Computed values

formula  space group  case  method  mean interatomic distance between scandium and its 6 nearest neighbouring atoms [Å]  mean interatomic distance between iron and its 6 nearest neighbouring atoms [Å]
monoclinic ScFeSiSe  C2/m  (2,2) superlattice  r2SCAN  2.741  2.576